- InPtMg (F$\bar{4}$3m, No. 216), (110) slab, 6.7 Å thick film: PBEsol surface energy σ 1.03 J/m^2
- PtMo$_{2}$Ti$_{3}$ (P4/mmm, No. 123), (110) slab, 4.4 Å thick film: LDA (remark: doubtful: it includes the strain energy of another functional's geometry) surface energy σ 2.61 J/m^2
- AlKFr$_{2}$Cl$_{6}$ (Fm$\bar{3}$m, No. 225), (110) slab, 11.2 Å thick film: r2SCAN surface energy σ 0.24 J/m^2
- CuScOS (R$\bar{3}$m, No. 166), (11$\bar{2}$0) slab, 9.0 Å thick film: PBEsol surface energy σ 0.88 J/m^2
- NbTaC$_{2}$ (R3m, No. 160), (11$\bar{2}$0) slab, 6.2 Å thick film: r2SCAN surface energy σ 3.38 J/m^2
- Nb$_{2}$ZrHfSi$_{2}$ (I4mm, No. 107), (100) slab, 5.7 Å thick film: HSE06 (remark: doubtful: it includes the strain energy of another functional's geometry) surface energy σ 2.58 J/m^2
- Ti5Zn2Al (I4/mmm), (100) surface, 7.9 Å film: r2SCAN+D3(BJ) (remark: doubtful: it includes the strain energy of another functional's geometry) surface energy σ 2.25 J/m^2
- SnZr$_{2}$ (I4/mcm, No. 140), (101) slab, 8.7 Å thick film: HISS (remark: doubtful: it includes the strain energy of another functional's geometry) surface energy σ 1.70 J/m^2
- vanadium(III) oxide (C2/m, No. 12), (100) slab, 19.9 Å thick film: r2SCAN surface energy σ 1.37 J/m^2
- CuAu$_{3}$Mg$_{2}$ (Cmmm, No. 65), (010) slab, 20.2 Å thick film: PET-MAD-S 1.6 (machine-learned potential) surface energy σ 1.02 J/m^2
- WNbB (Cmcm, No. 63), (001) slab, 7.9 Å thick film: r2SCAN+SOC surface energy σ 3.84 J/m^2
- Hf$_{3}$N (R$\bar{3}$c, No. 167), (10$\bar{1}$0) slab, 8.0 Å thick film: PET-OMAD-S (machine-learned potential) surface energy σ 2.23 J/m^2
- Sn$_{5}$S$_{6}$ (C2/m, No. 12), (010) slab, 11.2 Å thick film: HISS (remark: doubtful: it includes the strain energy of another functional's geometry) surface energy σ 0.40 J/m^2
- PtNi$_{2}$F$_{8}$ (C2/m, No. 12), (110) slab, 10.8 Å thick film: r2SCAN+rVV10 (remark: not the ground state; doubtful: it includes the strain energy of another functional's geometry) surface energy σ 1.23 J/m^2
- Au$_{3}$Sb$_{2}$ (R$\bar{3}$m, No. 166), (11$\bar{2}$0) slab, 7.9 Å thick film: SevenNet-0 (machine-learned potential) surface energy σ 0.42 J/m^2
- Ti$_{2}$Si (P6$_{3}$/mmc, No. 194), (10$\bar{1}$0) slab, 15.2 Å thick film: r2SCAN surface energy σ 2.45 J/m^2
- Pt$_{2}$TaMg (P4/mmm, No. 123), (110) slab, 6.1 Å thick film: HISS+SOC (remark: doubtful: it includes the strain energy of another functional's geometry) surface energy σ 2.14 J/m^2
- Hg$_{2}$CdS$_{3}$ (Cmc2$_{1}$, No. 36), (100) slab, 12.4 Å thick film: PBEsol surface energy σ 0.21 J/m^2
- NiSrGe$_{2}$ (Cmmm, No. 65), (100) slab, 8.3 Å thick film: MACE-MPA-0 (machine-learned potential) (remark: doubtful: the cells may differ in a second way, such as a distortion that only some of them made, so their differences needn't come from the stated change) surface energy σ 0.79 J/m^2
- Rh2ZnIn2 (P4/mbm), (100) surface, 6.5 Å film: PBEsol surface energy σ 1.86 J/m^2
- Al$_{2}$Ag$_{2}$SSe$_{3}$ (C2, No. 5), (100) slab, 16.3 Å thick film: MACE-MPA-0 (machine-learned potential) surface energy σ 0.62 J/m^2
- double perovskite OsScCa$_{2}$O$_{6}$, (010) slab, 5.6 Å thick film: PBEsol (remark: not the ground state) surface energy σ 1.45 J/m^2
- NiSc$_{2}$As (Amm2, No. 38), (010) slab, 5.5 Å thick film: LDA (remark: doubtful: it includes the strain energy of another functional's geometry) surface energy σ 1.86 J/m^2
- InAl2NAs2 (Cm), (010) surface, 7.5 Å film: LDA (remark: doubtful: it includes the strain energy of another functional's geometry) surface energy σ 0.70 J/m^2